orthorhombic GaAl$_7$Sb$_7$As (space group Pmm2) | HSE06 | excess enthalpy over a mechanical mixture of Pmm2 GaAl$_7$As$_8$ and Pmm2 GaAl$_7$Sb$_8$: 20.65 meV/atom